Crystal; Space group; System; Functional; Remark; Result
CoAgCu2; P4/mmm; (110) surface, 5.7 Å thick layer; PBE; -; "spin polarisation of the electronic states near the Fermi level -48.40 %; largest atomic spin magnetic moment 1.760 Bohr magnetons"
MnBi; P63/mmc; (10-10) surface, 7.3 Å thick layer; r²SCAN; doubtful; spin polarisation of the electronic states near the Fermi level -23.36 %
L12 Fe3Pt; Pm-3m; (111) surface, 6.4 Å thick layer; PBE; doubtful; spin polarisation of the electronic states near the Fermi level -73.18 %
AgCu; -; (001)-oriented slab, t ≈ 9 Å, outermost Ag atoms replaced with Ni; optB86b-vdW; -; "spin polarisation of the electronic states near the Fermi level -19.43 %; largest atomic spin magnetic moment 0.110 Bohr magnetons"
HfCo2; Fd-3m; -; r²SCAN; doubtful; "spin polarisation of the electronic states near the Fermi level -23.59 %; largest atomic spin magnetic moment 1.268 Bohr magnetons"
FePt; -; (110)-oriented slab, approx. thickness: 11 Å, orientation: {100} (parent cubic basis); PBEsol; doubtful; spin polarisation of the electronic states near the Fermi level -41.06 %
PtNiCu2; Cm; (010) surface, 7.9 Å film; PBEsol; doubtful; spin polarisation of the electronic states near the Fermi level -52.60 %
Heusler Co2MnGa; -; (110) surface, 8.1 Å thick layer; PBE; doubtful; spin polarisation of the electronic states near the Fermi level -2.17 %
CrFeB4; P-6m2; neutral Cr-on-Fe antisite (Cr_Fe), 24-atom simulation cell; PBE; doubtful: the k-mesh, or the interpolation on it, may be too coarse; "spin polarisation of the electronic states near the Fermi level 1.85 %; net spin magnetisation per cell 1.184 Bohr magnetons; largest atomic spin magnetic moment 0.286 Bohr magnetons"
α-NaFeO2; R-3m; (11-20) surface, 7.6 Å film; PBE; "not the ground state; doubtful"; "spin polarisation of the electronic states near the Fermi level -74.21 %; largest atomic spin magnetic moment 3.757 Bohr magnetons"
CoNiAl2; -; (110)-oriented slab, t ≈ 8 Å, outermost Al atoms replaced with Si; PBEsol; -; spin polarisation of the electronic states near the Fermi level -16.50 %
NiO; Fm-3m; Cu substituting for Ni, 25% Cu; PBE; not the ground state; spin polarisation of the electronic states near the Fermi level -11.31 %